First-principles data

Within r²SCAN, the Rh₂Bi₃ (101̄1) surface in P6₃/mmc is found to have a vacuum work function of 4.3 eV.

Within r²SCAN, the (11-21) surface of Ti3Cu4Al2 in P-3m1 is found to have a vacuum work function of 4.1 eV.

Within r²SCAN, the Zr₂Pt (332) surface in I4/mcm is found to have a vacuum work function of 3.9 eV.

the beta-LuAlB₄ (001) surface was studied in r2SCAN+rVV10, where its vacuum work function equals 3.5 eV.

Within r²SCAN, the (100) surface plane of rhodarsenide (Rh₂As) is found to have a vacuum work function of 4.8 eV.

Within r²SCAN, the CaHfIr₂ (110) surface in Fm3̄m is found to have a vacuum work function of 3.6 eV.

the LiY₃Zn₂ (101̄1) surface in P3̄m1 was studied in r²SCAN, where its vacuum work function equals 2.8 eV.

the Pd₄CdSi₂ (211) surface in P4₂/mnm was studied in r²SCAN, where its vacuum work function equals 4.7 eV.

Within r²SCAN, the Ti₅Ge₄ (021) surface in Pnma is found to have a vacuum work function of 4.1 eV.

the Ta₃Rh (111) surface in Pm3̄n was studied in r²SCAN, where its vacuum work function equals 3.9 eV.

the ScNi₂Ge₃ (001) surface in I4/mmm (nonmagnetic calculation) was studied in r²SCAN, where its vacuum work function equals 4.5 eV.

Within r²SCAN, the (11-24) surface of Ni2Sn in P63/mmc (no spin) is found to have a vacuum work function of 4.5 eV.